DFT results

Calculations on YAuZn3 (space group Cmcm) with r2SCAN yield an absorption of a small sphere in water (400 to 700 nm) of 26 μm²/μm³ and an absorption of a small sphere in water (700 to 1350 nm) of 3.2 μm²/μm³.